First-principles data

transition-state theory on rev-vdW-DF2//r2SCAN+rVV10 gives the reaction Ru(EtCp)2 → C14H17Ru* + H* (by C-H scission; Ru(EtCp)2 = bis(ethylcyclopentadienyl)ruthenium) at a full inhibitor layer of phenol (bound by phenol → C6H5O* + ½ H2; 2.5 per nm²), less one molecule per cell, on bare Ru(0001) (1.57 nm² cell, gas at 10 Pa) (remark: not checked against measurements; an unconfirmed saddle; with estimated vibrations) an Arrhenius Ea of the reaction from the adsorbed state at 250 °C of 0.55 eV, a base-10 logarithm of the unimolecular rate constant from the adsorbed state in s⁻¹ at 250 °C of 7.5, a log10(k_−1/s⁻¹) for the reverse step at 250 °C of 0.5 and a log10 of the reaction probability per impingement at T = 250 °C of -3.3.
transition-state theory on r2SCAN+rVV10 gives the reaction RuCpEt(CO)2 → Ru(C5H5)Et(CO)* + CO* (RuCpEt(CO)2 = dicarbonyl(cyclopentadienyl)(ethyl)ruthenium) at a full inhibitor layer of butanethiol (bound by BuSH → C4H9S* + ½ H2; 6.1 per nm²), less one molecule per cell, on Cu (111), bare (at a gas pressure of 10 Pa, in a 1.48 nm² simulation cell) (remark: not checked against measurements; with estimated vibrations) an Arrhenius Ea of the reaction from the adsorbed state at 250 °C of 2.65 eV, a log10 of the prefactor of the reaction from the adsorbed state in s⁻¹ at 250 °C of 12.2, a base-10 logarithm of the unimolecular rate constant from the adsorbed state in s⁻¹ at 250 °C of -13.3, a log10(k_−1/s⁻¹) for the reverse step at 250 °C of 10.6 and a log10(r_fwd / s⁻¹) per site at 250 °C, reverse reaction neglected of -23.1.
transition-state theory on optB88-vdW//r2SCAN+rVV10 gives MoCl5 adsorbed on a full inhibitor layer of octylphosphonic acid (bound by OctPO3H2 → PC8H18O3* + ½ H2; 5.0 per nm²), less one molecule per cell, on bare (100) face of TiN (1.78 nm² supercell) (remark: not checked against measurements; each molecule is taken to wait as the bound ion; the adsorbed precursor is ionized, so this holds only at about one per cell; with estimated vibrations) an activation energy of non-dissociative desorption at 400 °C (Arrhenius) of 1.47 eV, a lg(k_des/s⁻¹), molecular desorption, T = 250 °C of 2.6, a lg(k_des/s⁻¹), molecular desorption, T = 400 °C of 5.8 and a lg(k_des/s⁻¹), molecular desorption, T = 550 °C of 7.8.
transition-state theory on HSE06-D3(BJ)//r2SCAN+rVV10 predicts that the reaction [C4H9S]* + Hf(NMe2)4 → NMe2* + [C4H9S]Hf(NMe2)3 (Hf(NMe2)4 = tetrakis(dimethylamido)hafnium) at a full inhibitor layer of butanethiol (bound by BuSH → C4H9S* + H*; 0.8 per nm²) on clean, unfunctionalized surface of amorphous HfO2 (at a gas pressure of 10 Pa, in a 1.19 nm² simulation cell) (remark: not checked against measurements; in the adsorbed product the ligand only bridges to the surface; no saddle was found; one patch of a glass that a learned potential made; the products lie above the transition state; with estimated vibrations) has a log10 of the net turnover frequency in s⁻¹ at 150 °C, neglecting competing reactions of -20.1, a log10 of the net turnover frequency in s⁻¹ at 250 °C, neglecting competing reactions of -12.0 and a log10 of the net turnover frequency in s⁻¹ at 350 °C, neglecting competing reactions of -6.5.